crystal & space group & system & method & mean density of states in a window of roughly ±0.4 eV centred on E$_F$ [states/eV per atom] \\
\hline
Cd5STe2Se2 & C2/m & - & OFR2 & 0.300 \\
tetragonal HfTaNb & P4/nmm & - & LAK & 1.321 \\
tetragonal Y$_5$CuTe$_4$ & I4/m & Ag replacing Cu (Ag$_\text{Cu}$), 1 out of 4 & PBEsol & 0.560 \\
TaMoSi2C4 & P3m1 & - & r²SCAN & 0.372 \\
PtPd2Cu9 & P4/mmm & neutral Pd vacancy, 48-atom cell & HSE06 & 0.243 \\
monoclinic YAg$_5$Al$_7$ & C2 & - & HSE06 & 0.219 \\
HfMoGa6 & P4/mmm & neutral Ga-on-Mo antisite, 32-atom cell & r²SCAN & 0.310 \\
Sc3Cu6Ga5 & C2/m & neutral Ga vacancy (5-fold site), 28-atom cell & HISS & 0.359 \\